Computed values

Calculations on a La5 Pt1 Zn4(110) slab [P4/mmm] (10.5 Å thick layer) with PET-OMat-S (machine-learned potential) yield a surface formation energy of 0.62 J/m².
With optPBE-vdW, we obtain for a (110) slab of Al4 Mn1 (thickness ≈ 9 Å, indexed as {210} in the underlying cubic cell, Ga substituted for the outermost Al) a density of states within about 0.2 eV of the Fermi energy of 0.528 states/eV per atom, a spin polarization near EF of 3.25 % and a maximum spin magnetic moment on a single atom of 1.825 μB.
Calculations on TeSeO4 [C2221] with r2SCAN meta-GGA yield a theoretical Eg of 3.26 eV.
With HSE12, we obtain for Sb_Ag in delafossite AgInO2 (1 out of 7) a theoretical gap between the highest occupied and lowest unoccupied levels of 1.067 eV and a total spin moment per cell of 2 μB.